DFT results

At the HSE12s level, monoclinic SrCuSi2 (space group P2_1/m) shows a density of states within about 0.4 eV of the Fermi level of 0.276 states/eV per atom.
At the r²SCAN+D3(BJ)-ATM level, Sb substituting for Zn (site 2 of 2) in Zn3Ta2O8 (space group C2/c) (1 in 6) shows a net spin moment of the cell of 1 μB and a largest spin moment on one atom of 0.151 μB.